r2SCAN+rVV10 run on α-cristobalite SiO2(101) with 4.9 single silanols per nm², band of the C-C stretch of CH3 bonded to C (mixed with the rock of CH3 bonded to C; 2 modes per cell) at the reacting site after the step O-H* + Mo(NtBu)2(NMe2)2 → O-Mo(NtBu)2(NMe2)* + HNMe2, 1.6 nm² cell (remark: the product may have lower forms) finished: d_avg of the bonds involved in the stretching mode = 1.532 Å, Cartesian IFC between the bonded atoms in the bond direction = 16.0 eV/Å², proportion of the band due to the named motion = 50 %
rev-vdW-DF2 run on hydroxylated α-Al2O3(0001), with 15.3 bridging OH per nm², band of the Al-O stretch of OH bonded to two Al and Hf (mixed with the skeletal bend at Al bonded to six O; motion of the slab's own bonds; one mode per cell) at the reacting site after the step O-H* + HfI4 → O-HfI3* + HI, 1.4 nm² cell (remark: the product may have lower forms) finished: d_avg of the bonds involved in the stretching mode = 1.869 Å
DFT-PBEsol run on HfO2(-111) (monoclinic, hydroxylated, terminal OH 2.3/nm², bridging OH 2.3/nm²), band of the symmetric C-H stretch of CH3 bonded to C (one mode per cell) at the reacting site after the step OH* + EtSH → SEt* + H2O, 1.3 nm² cell (remark: the product may have lower forms) finished: d_avg of the bonds involved in the stretching mode = 1.104 Å
r2SCAN+rVV10 run on otherwise adsorbate-free Si(001)(2×1), band of the Si-Cl stretch of Cl bonded to Si (mixed with the motion of the slab's own bonds; one mode per cell) at the reacting site before the step Cl* + H* → HCl(g) (at the two atoms of one dimer (Si-Cl and Ge-H)), 2.4 nm² cell finished: d_avg of the bonds involved in the stretching mode = 2.075 Å, Cartesian IFC between the bonded atoms in the bond direction = 13.7 eV/Å², proportion of the band due to the named motion = 68 %
DFT-PBEsol run on bare Ru(0001), band of the symmetric C-H stretch of CH3 bonded to Si (one mode per cell) at the reacting site before the step Cl* + SiMe3* → SiMe3Cl (earlier: SiMe3Cl dissociates at its bond to Cl), 1.0 nm² cell finished: d_avg of the bonds involved in the stretching mode = 1.104 Å
DFT-PBEsol run on fluorinated MgO(111), with 13.1 bridging F per nm², band of the antisymmetric Mg-F stretch of F bonded to three Mg (mixed with the motion of the slab's own bonds; 15 modes per cell), 0.9 nm² cell finished: d_avg of the bonds involved in the stretching mode = 1.969 Å
rev-vdW-DF2 run on hydrogen-terminated Ge(001) 2×1 surface, band of the antisymmetric Ge-H stretch of GeH2 bonded to two Ge (2 modes per cell) at the reacting site before the step H* + H* → H2(g) (with both atoms from the first of two neighbouring top atoms that aren't dimerised (GeH-H and GeH-H); each site atom also has an outer H), 2.6 nm² cell finished: d_avg of the bonds involved in the stretching mode = 1.549 Å
rev-vdW-DF2 run on β-Si3N4(0001) surface terminated with 6.0 NH2 and 6.0 NH per nm², band of the Si-N stretch of NH bonded to Hf and Si (mixed with the motion of the slab's own bonds; one mode per cell) at the reacting site after the step N-H* + Hf(NMe2)4 → N-Hf(NMe2)3* + HNMe2, 1.5 nm² cell (remark: the product may have lower forms) finished: d_avg of the bonds involved in the stretching mode = 1.714 Å
rev-vdW-DF2 run on 4H-SiC(0001), with one H on each top Si atom, band of the Si-H stretch of SiH bonded to three C (4 modes per cell) at the reacting site after the step Si-H* + MoO2Cl2 → Si-MoO2Cl* + HCl, 1.0 nm² cell (remark: the product may have lower forms) finished: d_avg of the bonds involved in the stretching mode = 1.496 Å
DFT-PBEsol run on TiN(111), with a full layer of NH in the places of the next N, band of the N-H stretch of NH bonded to three Ti (12 modes per cell), 0.9 nm² cell (remark: an idealized termination) finished: d_avg of the bonds involved in the stretching mode = 1.024 Å
DFT-PBEsol run on clean Si0.25Ge0.75(001)-2×1, band of the Si-H stretch of SiH bonded to two Cl and Si (one mode per cell) at the reacting site after the step SiH2Cl2(g) → SiHCl2* + H* (at the two atoms of one dimer (bare Si and bare Si)), 2.5 nm² cell (remark: the product may have lower forms) finished: d_avg of the bonds involved in the stretching mode = 1.496 Å